- alpha-aluminum(III) oxide (R-3c, rhombohedral), (N_O + Si_Al) complex, charge -1, spin 1/2, about C1 symmetry, nucleus: O with 3 Al at 1.77 to 1.89 Å, 2.49 Å from the atom with the most spin: HSE06 (remark: this charge is never the stable one) net p spin on the atom (in its PAW sphere) 0.057 electrons